Calculated properties

According to optB88-vdW//r²SCAN+rVV10, the reaction MoF6 → MoF5* + F* at a full inhibitor layer of butanal (bound by butanal → C4H7O* + ½ H2; 5.9 per nm²) on bare Mo(110) (1.54 nm² cell) (remark: not checked against measurements; the inhibitors move aside, over an unknown barrier) has a reaction energy before product desorption, relative to the separated reactants of -1.19 eV.

According to r²SCAN+rVV10, the reaction CoCp(CO)2 → Co(C5H5)(CO)* + CO* (CoCp(CO)2 = dicarbonyl(cyclopentadienyl)cobalt) at a full inhibitor layer of butanethiol (bound by BuSH → C4H9S* + ½ H2; 6.1 per nm²), less one molecule per cell, on bare Cu(111) (1.48 nm² cell) (remark: not checked against measurements) has a reaction energy before product desorption, relative to the separated reactants of 0.89 eV.

At the HSE06-D3(BJ)//r²SCAN+rVV10 level, the reaction Si-H* + Ru(tmm)(CO)3 → Si-Ru(CO)3(tmm·H)* (Ru(tmm)(CO)3 = tricarbonyl(trimethylenemethane)ruthenium) on β-Si3N4(0001) surface terminated with 6.0 Si-H and 6.0 NH groups per nm² (lateral cell area: 1.50 nm²) (remark: not checked against measurements) shows a reaction energy before product desorption, relative to the separated reactants of 0.07 eV.

According to HSE06-D3(BJ)//r²SCAN+rVV10, the reaction Ru(dmpd)* + H2 → RuH* + Hdmpd on amorphous WO3 with 4.1 OH per nm² (a model of tungsten's native oxide), carrying the product of O-H* + Ru(dmpd)2 → O-Ru(dmpd)* + Hdmpd (lateral cell area: 1.46 nm²) (remark: not checked against measurements; a structure isn't fully relaxed; one patch of a glass that a learned potential made; the precursor's own reaction is doubtful) has a ΔE_rxn (separated reactants → separated products) of 3.21 eV and a desorption energy E_des of the gas-phase product of 3.61 eV.

According to HSE06-D3(BJ)//r²SCAN+rVV10, the reaction O-H* + Mo(C6H6)2 → O-Mo(C6H6)(C6H6·H)* on amorphous TiO2 with 4.1 OH per nm² (1.46 nm² cell) (remark: not checked against measurements; a structure isn't fully relaxed; one patch of a glass that a learned potential made) has a reaction energy before product desorption, relative to the separated reactants of -1.06 eV.

According to r²SCAN+rVV10, the reaction HfCp(NMe2)3 → Hf(C5H5)(NMe2)2* + NMe2* (HfCp(NMe2)3 = (cyclopentadienyl)tris(dimethylamido)hafnium) at a full inhibitor layer of (dimethylamino)dimethyl(octyl)silane (bound by SiMe2(nOct)(NMe2) → SiC11H26N* + CH3*; 1.3 per nm²) on clean W(110) (lateral cell area: 1.48 nm²) (remark: not checked against measurements; the inhibitors move aside, over an unknown barrier) has a reaction energy before product desorption, relative to the separated reactants of 0.74 eV.

At the r²SCAN+rVV10 level, the reaction TiBr4 → TiBr4* (between the inhibitors) at a full inhibitor layer of (dimethylamino)trimethylsilane (bound by SiMe3(NMe2) → SiC5H14N* + ½ H2; 1.9 per nm²) on bare Ru(0001) (1.57 nm² cell) (remark: not checked against measurements; other bonds change too; the inhibitors move aside, over an unknown barrier) shows a reaction energy before product desorption, relative to the separated reactants of -2.70 eV.

According to optB88-vdW//r²SCAN+rVV10, the reaction Mo(C6H6)(C6H6·H)* + H2 → MoH(C6H6)(C6H6·H)* + H* (with that H on an atom that held the fragment) on amorphous Ta2O5 surface with 4.7 OH per nm², after Mo(C6H6)2 adsorption via H transfer from O-H* to a C6H6 ligand, giving O-Mo(C6H6)(C6H6·H)* (lateral cell area: 1.27 nm²) (remark: not checked against measurements; a product has no bond to the surface, and might desorb; one patch of a glass that a learned potential made; other bonds change too; the slab has a lower form) has a reaction energy before product desorption, relative to the separated reactants of 0.07 eV.

According to optB88-vdW//r²SCAN+rVV10, the reaction RuCpEt(CO)2 → Ru(C5H5)Et(CO)* + CO* (RuCpEt(CO)2 = dicarbonyl(cyclopentadienyl)(ethyl)ruthenium) at a full inhibitor layer of acetic acid (bound by AcOH → C2H3O2* + ½ H2; 5.6 per nm²) on pristine (100) surface of TiN (lateral cell area: 1.78 nm²) (remark: not checked against measurements; a product has no bond to the surface, and might desorb; its electronic state is in doubt) has a reaction energy before product desorption, relative to the separated reactants of 1.52 eV.

At the HSE06-D3(BJ)//r²SCAN+rVV10 level, the reaction Mo(CO)2(NO)* + H2 → Mo(CO)(NO)(H2)* + CO on amorphous SiO2 with 4.1 OH per nm², carrying the product of O-H* + Mo(MeCp)(CO)2(NO) → O-Mo(CO)2(NO)* + MeCpH (lateral cell area: 1.45 nm²) (remark: not checked against measurements; one patch of a glass that a learned potential made; the slab has a lower form) shows a reaction energy before product desorption, relative to the separated reactants of 1.12 eV, a ΔE_rxn (separated reactants → separated products) of 1.33 eV and a desorption energy E_des of the gas-phase product of 0.20 eV.

According to optB88-vdW//r²SCAN+rVV10, the reaction Ru(tmm)(CO)3 → C7H5O3Ru* + H* (by C-H scission; Ru(tmm)(CO)3 = tricarbonyl(trimethylenemethane)ruthenium) at a full inhibitor layer of trimethoxy(propyl)silane (bound by Si(nPr)(OMe)3 → SiC6H15O3* + ½ H2; 1.4 per nm²) on clean Co(0001) (lateral cell area: 1.47 nm²) (remark: not checked against measurements; the inhibitors move aside, over an unknown barrier) has a reaction energy before product desorption, relative to the separated reactants of -2.10 eV.

At the HSE06-D3(BJ)//r²SCAN+rVV10 level, the reaction [CH3S]* + HfCl4 → Cl* + [CH3S]HfCl3 at a full inhibitor layer of methanethiol (bound by MeSH + OH* → CH3S* + H2O; 3.3 per nm²), less one molecule per cell, on a-HfO2 slab with 6.7 surface OH per nm² (lateral cell area: 1.19 nm²) (remark: not checked against measurements; one patch of a glass that a learned potential made) shows a ΔE_rxn (separated reactants → separated products) of 0.12 eV.